First-principles data

| formula | symmetry | method | bulk modulus [GPa] |
|---|---|---|---|
| CuAuAgIn | No. 119 | MACE-MPA-0 (machine-learned potential) | 92 |
| Ti₃InB₄ | No. 47 | DFT-HSE06 | 184 |
| ZnCdHgAsI₃ | No. 6 | DFT-PBEsol | 18 |
| Hf2ZrTi3Nb3Pd3 | Cmm2 | PET-OMat-S (machine-learned potential) | 138 |
| NaAlSnTeSe₃ | No. 1 | DFT-PBEsol | 18 |
| AlInWO₆ | No. 149 | HSE12+SOC | 252 |
| MgPd₂Al | No. 225 | DFT (LDA) | 150 |
| Sc₃GaSe₄Te₂ | No. 5 | DFT-PBEsol | 42 |
| Ca₂Rh₃Cu | No. 166 | DFT-PBEsol | 125 |
| Hg₄STe₃ | No. 160 | Stillinger-Weber (force field) | 47 |
| Ir₂Ga₃ | No. 164 | DFT-HSE06 | 189 |
| Ti₆PdIn | No. 200 | DFT-PBEsol | 132 |